We ran SCAN0 on a Fe-for-Sb substitution (site 2 of 3) in SbTe [P-3m1] (1 out of 24) and found that its max. atomic spin moment ms is 3.803 μB.

We ran DFT-r2SCAN on Ra2Na3AgSi2S8 [P2] and found that its orientationally averaged effective hole mass (harmonic average) is 1.279 m0, its median optical excitation energy is 7.067 eV and its E_mix (ref. RaAg2SiS4 and RaNa2SiS4, both I222) is 1.125 meV per atom.

We ran MEAM (force field) on TiV5 [Cmmm] (remark: without LO-TO splitting) and found that its ω_max(Γ) is 408 cm⁻¹.

When the (110) surface of Mg3HfAu4 [P4/mmm] (4.6 Å film) is calculated with DFT-r2SCAN, the work function Φ is 3.93 eV.